Calculated properties

Crystal & Symmetry & System & Functional & Result \\
\hline
Nb5ZrCN5 & P4mm & +1.6% [001] uniaxial strain, lateral dimensions fixed & DFT (PBEsol) & density of states within about 0.4 eV of the Fermi energy 0.457 states/eV per atom; longitudinal stress in uniaxial tension (+) or compression (−) 8.129 GPa \\
Co-Pt-Pd compound Co2PtPd & P4mm & -2.4% isotropic strain within the (110) plane & r²SCAN+rVV10 & density of states within about 0.4 eV of the Fermi energy 0.826 states/eV per atom; spin polarization near the Fermi level -66.60 %; maximum local spin moment 2.212 μ_B \\
GaB3N2P2 & Cm & +2% biaxial (001) strain at constant perpendicular cell length & PBE+D3(BJ) & density of states within about 0.4 eV of the Fermi energy 0.097 states/eV per atom; ΔE vs. the undeformed cell 9.613 meV/atom; average in-plane stress (tensile positive) 6.705 GPa \\
Ir2B3C & Pmn21 & - & r²SCAN+rVV10 & density of states within about 0.4 eV of the Fermi energy 0.322 states/eV per atom \\